Simulation summary

hexagonal YGaO3 [P63cm]
functional: r²SCANh, of the electrons alone, at long wavelengths
optical birefringence: 0.003
optical refractive index: 1.932

TiTaN [P3m1]
functional: r²SCAN with the coupling to phonons
linear specific heat coefficient at the r2SCAN level: 2.14 mJ/(mol K²)

MgTiPt2 [P4/mmm]
functional: r2SCAN meta-GGA
mean atomic volume: 15.5 Å³ per atom

Ca11Fe2N10 [Cm]
functional: r2SCAN meta-GGA
d33,max: 12.4 pC/N
maximum longitudinal piezoelectric stress coefficient: 0.92 C/m2
maximum effective transverse piezoelectric coefficient e31,f: 0.92 C/m2
hydrostatic piezoelectric coefficient dh: 13.8 pC/N
maximum shear-mode piezoelectric charge coefficient: 22.2 pC/N